compound & system & method & remark & result \\
\hline
β-Si3N4(0001) with 6.0 NH2 and 6.0 NH per nm² & etch step (*N)2GeF2 + HF(g) + H2O(g) → (*N)GeF3···*NH + H2O(g) (HF adding across the Ge-N back bond, with H2O as the proton's relay; once the site has reacted with 1 HF; Ge in place of the reacting Si atom; the site also has a dative bond to *NH2), 1.50 nm² cell & transition-state theory on rev-vdW-DF2//r²SCAN+rVV10 & r2SCAN+rVV10 missed its lab check on barriers; a lower adsorbed state, with the proton already passed, may exist & log₁₀ of the surface reaction rate constant k (s⁻¹) from the adsorbed state at 25 °C 1.5; log₁₀ of the surface reaction rate constant k (s⁻¹) from the adsorbed state at 250 °C 5.6; log₁₀ of the surface reaction rate constant k (s⁻¹) from the adsorbed state at 600 °C 7.7 \\
otherwise H-covered Si(001)-2×1 with unrebonded SB steps & reaction SiH2Cl2(g) → SiHCl2* + H* (dissociative adsorption) at two neighbouring atoms of a step's edge (bare Si and bare Si), 4.73 nm² cell & transition-state theory on HSE06-D3(BJ)//r²SCAN+rVV10 & r2SCAN+rVV10 missed its lab check on barriers; a spin crossing wasn't calculated & log10 k (s⁻¹) for barrier crossing from the adsorbed state, 800 °C 10.7; log10 k (s⁻¹) for barrier crossing from the adsorbed state, 1000 °C 10.9 \\
clean Si$_{0.5}$Ge$_{0.5}$(001)-(2×1), coherently strained to the Si lattice constant (−2.0%) & reaction SiH3CH3(g) → SiH2CH3* + H* (dissociative adsorption) at the two atoms of one dimer (bare Ge and bare Ge), in-plane supercell area 2.36 nm² & transition-state theory on rev-vdW-DF2//r²SCAN+rVV10 & r2SCAN+rVV10 missed its lab check on barriers; one random arrangement of the alloy & log10 k (s⁻¹) for barrier crossing from the adsorbed state, 800 °C 9.6; log10 k (s⁻¹) for barrier crossing from the adsorbed state, 1000 °C 10.1 \\
clean iridium (111) surface & reaction N2H4 → NH2* + NH2* (dissociative adsorption), in-plane supercell area 1.02 nm² & transition-state theory on r²SCAN+rVV10 & this method missed its lab check on barriers & log10 k (s⁻¹) for barrier crossing from the adsorbed state, 100 °C 9.3; log10 k (s⁻¹) for barrier crossing from the adsorbed state, 200 °C 10.1; log10 k (s⁻¹) for barrier crossing from the adsorbed state, 300 °C 10.6; log10 k (s⁻¹) for barrier crossing from the adsorbed state, 400 °C 11.0 \\
hydroxylated monoclinic ZrO2(-111), with 2.3 terminal OH, 2.3 bridging OH and 2.3 H2O per nm² & reaction O-H* + GaMe3 → O-GaMe2* + CH4 (first ligand exchange), in-plane supercell area 1.33 nm² & transition-state theory on r²SCAN+rVV10 & this method missed its lab check on barriers; other bonds change too & log10 k (s⁻¹) for barrier crossing from the adsorbed state, 100 °C 4.0; log10 k (s⁻¹) for barrier crossing from the adsorbed state, 200 °C 5.9; log10 k (s⁻¹) for barrier crossing from the adsorbed state, 300 °C 7.2; log10 k (s⁻¹) for barrier crossing from the adsorbed state, 400 °C 8.0 \\
amorphous SiO2 with 4.1 OH per nm² & reaction O-H* + O-Si(SiCl3)Cl2* → (O)2Si(SiCl3)Cl* + HCl (later ligand exchange; following O-H* + Si2Cl6 → O-Si(SiCl3)Cl2* + HCl; the grafted Si is bonded to one O of the surface; SiCl3 = trichlorosilyl), 1.45 nm² cell & transition-state theory on r²SCAN+rVV10 & this method missed its lab check on barriers; may be largely strain; one patch of a glass that a learned potential made & log10 k (k in s⁻¹) at 100 °C -9.9; log10 k (k in s⁻¹) at 200 °C -5.4; log10 k (k in s⁻¹) at 300 °C -2.4; log10 k (k in s⁻¹) at 400 °C -0.3 \\
clean (10$\bar{1}$0) surface of GaN & reaction Sc (adatom) + Ga (top layer) → Sc (top layer) + Ga (adatom) (an adatom's exchange into the top layer), in-plane supercell area 1.32 nm² & transition-state theory on rev-vdW-DF2//r²SCAN+rVV10 & not checked against measurements & log10 k (k in s⁻¹) at 700 °C 10.7; log10 k (k in s⁻¹) at 900 °C 11.1; log10 k (k in s⁻¹) at 1100 °C 11.3 \\
clean InAs(110) & reaction HfCl4 → HfCl3* + Cl* (dissociative adsorption), in-plane supercell area 1.57 nm² & transition-state theory on HSE06-D3(BJ)//r²SCAN+rVV10 & r2SCAN+rVV10 missed its lab check on barriers & log10 k (s⁻¹) for barrier crossing from the adsorbed state, 100 °C 6.0; log10 k (s⁻¹) for barrier crossing from the adsorbed state, 200 °C 7.4; log10 k (s⁻¹) for barrier crossing from the adsorbed state, 300 °C 8.4; log10 k (s⁻¹) for barrier crossing from the adsorbed state, 400 °C 9.0 \\
otherwise adsorbate-free Si(001) 2×1 surface with one Sn atom in the subsurface directly under the adsorption site & reaction H* + H* → H2(g) (recombinative desorption) at neighbouring atoms of two dimers in one row (Si-H and Si-H), in-plane supercell area 2.36 nm² & transition-state theory on rev-vdW-DF2//r²SCAN+rVV10 & r2SCAN+rVV10 missed its lab check on barriers & log10 k (k in s⁻¹) at 400 °C 1.9; log10 k (k in s⁻¹) at 600 °C 4.6; log10 k (k in s⁻¹) at 800 °C 6.2; log10 k (k in s⁻¹) at 1000 °C 7.4 \\
otherwise clean GaAs(001)-c(4×4)α & reaction C2H5* → H* + C2H4(g) (β-hydride elimination; the group's β H atom goes to a surface Ga atom that is two bonds from its site) at the two atoms of one dimer (Ga-C2H5 and bare As), the dimer is the middle one of its block, 1.28 nm² cell & transition-state theory on rev-vdW-DF2//r²SCAN+rVV10 & not checked against measurements; a lower path may exist; the products lie above the transition state & log10 k (k in s⁻¹) at 400 °C 1.9; log10 k (k in s⁻¹) at 550 °C 3.9; log10 k (k in s⁻¹) at 700 °C 5.3 \\
W(110) whose terrace holds 3.5 I atoms per nm² & etch step *WI3 + *I → WI4(g) (the W is an adatom, and takes I from the terrace), 1.13 nm² slab cell & transition-state theory on RPBE//r²SCAN+rVV10 & not checked against measurements; other bonds change too; the products lie above the transition state & log10 k for crossing the barrier at 25 °C (k in s⁻¹) 8.4; log10 k for crossing the barrier at 250 °C (k in s⁻¹) 10.1; log10 k for crossing the barrier at 600 °C (k in s⁻¹) 11.1 \\
amorphous InGaZnO$_{4}$ surface bearing 6.9 OH groups per nm² & reaction O-SiH2(NHtBu)* + H2O → O-SiH2(OH)* + tBuNH2 (co-reactant's ligand exchange; following O-H* + SiH2(NHtBu)2 → O-SiH2(NHtBu)* + tBuNH2; the grafted Si is bonded to one O of the surface), in-plane supercell area 1.16 nm² & transition-state theory on r²SCAN+rVV10 & this method missed its lab check on barriers; one patch of a glass that a learned potential made & log10 k (s⁻¹) for barrier crossing from the adsorbed state, 300 °C 8.7; log10 k (s⁻¹) for barrier crossing from the adsorbed state, 400 °C 9.3 \\
bare Ge(100), with buckled dimers (p(2×2)) & reaction MoO2Cl* → MoO2* + Cl* (further dissociation; following MoO2Cl2 → MoO2Cl* + Cl*; the grafted Mo is bonded to three Ge of the surface), in-plane supercell area 1.28 nm² & transition-state theory on r²SCAN+rVV10 & not checked against measurements; a lower path may exist & log10 k (k in s⁻¹) at 100 °C -4.8; log10 k (k in s⁻¹) at 200 °C -1.2; log10 k (k in s⁻¹) at 300 °C 1.1; log10 k (k in s⁻¹) at 400 °C 2.8 \\
α-phase Al$_{2}$O$_{3}$(0001) surface after hydroxylation, with an areal density of bridging OH of 15.3 nm⁻² & reaction O-SiMe3* + ZnEt2 → O-ZnEt* + SiMe3Et (inhibitor's displacement; following O-H* + SiMe3(NMe2) → O-SiMe3* + HNMe2; the grafted Si is bonded to one O of the surface), in-plane supercell area 1.37 nm² & transition-state theory on HSE06-D3(BJ)//r²SCAN+rVV10 & not checked against measurements; a lower path may exist & log10 k (s⁻¹) for barrier crossing from the adsorbed state, 100 °C -38.4; log10 k (s⁻¹) for barrier crossing from the adsorbed state, 200 °C -27.5; log10 k (s⁻¹) for barrier crossing from the adsorbed state, 300 °C -20.4; log10 k (s⁻¹) for barrier crossing from the adsorbed state, 400 °C -15.4 \\
bare m-HfO$_{2}$(001) surface & etch step PF3(g) → F (on 2 Hf) + PF2 (on 1 Hf and 1 O) (PF3 breaking its P-F bond), 1.06 nm² slab cell & transition-state theory on ωB97M-V//r²SCAN+rVV10 & not checked against measurements; the surface is metastable, as it has a lower form & log10 k (k in s⁻¹) at 25 °C, starting from the adsorbed state 11.0; log10 k (k in s⁻¹) at 250 °C, starting from the adsorbed state 11.5; log10 k (k in s⁻¹) at 600 °C, starting from the adsorbed state 11.8 \\
hydroxylated β-Ga$_{2}$O$_{3}$(010) with 5.8 terminal and 5.8 bridging OH/nm² & reaction (O)2GaMe* + H2O → (O)2Ga(OH)* + CH4 (co-reactant's ligand exchange; following O-H* + GaMe3 → O-GaMe2* + CH4 and then O-H* + O-GaMe2* → (O)2GaMe* + CH4; the grafted Ga is bonded to two O and two OH of the surface), in-plane supercell area 1.37 nm² & transition-state theory on ωB97M-V//r²SCAN+rVV10 & r2SCAN+rVV10 missed its lab check on barriers; a higher saddle may lie on the way; a lower path may exist; the barrier may be largely the molecule's release from another site & log10 k (s⁻¹) for barrier crossing from the adsorbed state, 400 °C 1.4 \\